Calculated properties

HSE06, on the structure from r²SCAN, of the electrons alone, at long wavelengths run on orthorhombic Gd2MgO4 [Pnma, orthorhombic] finished: birefringence magnitude = 0.095, refractive index = 1.969
r²SCAN run on Sc3Be2Si4 [C2/m] finished: volume per atom = 15 Å³/atom